Computed values

In2TaO5 (P-1) by r²SCAN => V/N 13.4 Å^3/atom
NiMnO3 (C2/m) by r²SCAN => net magnetization 0.20 μB per atom [experiment: NiMnO3 (R-3): saturation moment per atom = 0.152 μB (0 K)]
Cs2C2 (P-62m) by diffusion Monte Carlo on cohesion (with LDA's fixed nodes) => E_coh (DMC) 4.05 eV/atom
CuSi2Ti (P4/nmm) by r²SCAN => ΔHf -0.43 eV/atom
Ni5O19Sr10 (Immm) by r2SCAN+U => V/N 13.2 Å^3/atom
GeMnS3 (C2221) by r²SCAN => V/N 23.2 Å^3/atom
Hf3Ni3Bi4 (I-43d) by r²SCAN => net magnetization 0.00 μB per atom
La5YGe4 (I-4) by r²SCAN => ρ_calc 5.98 g/cc, energy relative to the most stable decomposition products 54 meV per atom, E_coh 4.80 eV/atom, density of states at the Fermi level 0.69 per eV per atom
CPt3Zr5 (10-12) surface (P63/mcm) by r²SCAN => surface energy γ 1.94 J m-2
CMnMo (Pna21) by r²SCAN => bulk elastic modulus 191 GPa
Al3O7V (R3) by r²SCAN => ΔHf -2.95 eV/atom
Ga5Ge2Bi (R-3m) by r²SCAN => V/N 20.9 Å^3/atom
Co2HfTa (Fm-3m), double counting: fixed, bands: r2scan, kelvin: 600 by r2SCAN+DMFT at 600 K with a fixed double counting, paramagnetic => DMFT bandgap Eg in the PM phase 0.0 eV, largest persistent on-site moment along one axis in the paramagnetic DMFT solution 0.51 Bohr magnetons, largest instantaneous local magnetic moment along one axis from DMFT 1.48 Bohr magnetons
CuI6ORu2 (P-1) by r2SCAN+rVV10 => theoretical Eg 0.00 eV
Br7IrPt (P21/c), nonmagnetic calculation by r2SCAN+rVV10 => V/N 27.3 Å^3/atom
AlGe2Ni (P-3m1) by r²SCAN => ΔHf -0.31 eV/atom